trigonal KCaBiCl6 (P-31c, no. 163) by HSEsol → computed E_gap 5.16 eV
monoclinic Bi7RhBr8 (P2_1/c, no. 14) by hybrid DFT (HSE06) → computed E_gap 1.30 eV
monoclinic K2Lu(CO3)(PO4) (P2_1/m, no. 11) by hybrid DFT (HSE06) → computed E_gap 6.23 eV
monoclinic Ba3LaV3O12 (Cm, no. 8) by hybrid DFT (HSE06) → computed E_gap 5.05 eV
TbTiTaO6 (Pna21) by hybrid DFT (HSE06) (remark: 4f levels left out) → computed E_gap 4.89 eV
YBi7Cd16Sb8O48 (R3) by r2SCANh → computed E_gap 3.30 eV
tetragonal AgHg2AlSe4 (I-42m, no. 121) by an optimally tuned hybrid with spin-orbit coupling → computed E_gap 1.16 eV
rock-salt ScSb (Fm-3m) by hybrid DFT (HSE06) → computed E_gap 0.00 eV
monoclinic Sc4GaTe3 (P2/c, no. 13) by DFT (r2SCAN) → computed E_gap 0.00 eV
Ca5Sb2Te2 (Cmce) by hybrid DFT (HSE06) → computed E_gap 1.25 eV
monoclinic calcium orthotellurate (P2_1/c, no. 14) by r2SCAN+rVV10 → computed E_gap 4.38 eV
pyrargyrite (silver thioantimonite) (R3c, no. 161) by hybrid DFT (HSE06) → computed E_gap 1.65 eV [observed: band gap = 1.77 eV (single crystal, thermal gap from intrinsic conductivity, conductivity vs temperature)]
rhombohedral TbCuO2 (R-3m, no. 166) by hybrid DFT (HSE06) (remark: 4f levels left out) → computed E_gap 3.87 eV
trigonal Sr2Bi2Te5 (P-3m1, no. 164) by DFT (r2SCAN) → computed E_gap 1.01 eV
triclinic Zr15SbO32 (P1, no. 1) by PBE0 → computed E_gap 1.94 eV
Hf2ZrSb (Cmcm) by DFT (r2SCAN) → computed E_gap 0.00 eV
triclinic AlSb2Te2Br4 (P-1, no. 2) by hybrid DFT (HSE06) → computed E_gap 1.20 eV
Pd4AuB (C2/m) by DFT (r2SCAN) → computed E_gap 0.00 eV
orthorhombic arsenic dioxide (Pnma, no. 62) by hybrid DFT (HSE06) → computed E_gap 5.55 eV
orthorhombic osmium disulfide (Pnnm, no. 58) by hybrid DFT (HSE06) → computed E_gap 0.84 eV [observed: OsS2 (Pa-3): optical gap = 2.0 eV (298 K)]
orthorhombic KLi2BO3 (Pmmn, no. 59) by hybrid DFT (HSE06) → computed E_gap 6.00 eV
monoclinic Ca8Mg8ZrO4(AsO4)7F8 (C2, no. 5) by r2SCANh → computed E_gap 1.75 eV
BaBi2F8 (C2/m) by an optimally tuned hybrid with spin-orbit coupling → computed E_gap 6.52 eV
orthorhombic MgCd2Se3 (Imm2, no. 44) by DD-RSH-CAM with spin-orbit coupling → computed E_gap 2.69 eV